Simulation summary

Crystal; System; Functional; Remark; Result
a single Ir adatom on bare WC(0001), ending in W; -; rev-vdW-DF2; the same calculation in r2SCAN+rVV10 missed its lab check on metal adatoms; adsorption energy from the free atom (negative if bound) -7.664 eV
wurtzite AlN alloyed with Ca and Ti at 16.7% and 16.7% of the cation sites, respectively; (0001) film, εxx = εyy = +1%, single SQS cell (Al32Ca8Ti8N48); r2SCAN+rVV10; -; "mean Bader charge of Al 2.49 e; mean Bader charge of Ca 1.44 e; mean Bader charge of Ti 2.02 e; mean Bader charge of N -2.23 e"
R3m phase of InGaZnO4 with tin impurities occupying 6.25% of the gallium lattice sites (7.7×10²⁰ per cm³); Ga and Zn on separate crystal planes, periodically arranged neutral dopants, cell fixed to the undoped r2SCAN one, spin-orbit interaction omitted; r2SCAN; the same calculation in HSE06 missed its lab check; "optical effective mass along c (undoped host with as many electrons in rigid bands) 0.395 m_e; optical effective mass perpendicular to c (undoped host with as many electrons in rigid bands) 0.389 m_e"
molecular N2 interstitial defect in amorphous InZnO (In/Zn = 1/2); avg. of sites next to voids, EC − EF = 0, ref. N2(g); DD-PBE0; "a learned potential made the glass; not checked against measurements; without dispersion"; formation energy (charge 0) 1.68 eV